Calculated properties

interfacial Ta at coincident Ru(0001)/TiN(001) (most stable site, one solute atom per 1.01 nm², matched at 16:11 surface cells, rotated by 4.3°, TiN strained by 3.1% and -0.2%) was studied in r2SCAN (remark: an idealized interface, with no sites tried inside the TiN), where its shortest Ta-N distance from the solute equals 2.15 Å, its shortest Ta-Ru distance from the solute equals 2.68 Å, its shortest Ta-Ti distance from the solute equals 2.92 Å, its atoms-in-molecules (AIM) charge of the Ta solute atom equals 1.43 e and its Voronoi volume of the Ta solute equals 14.2 Å³.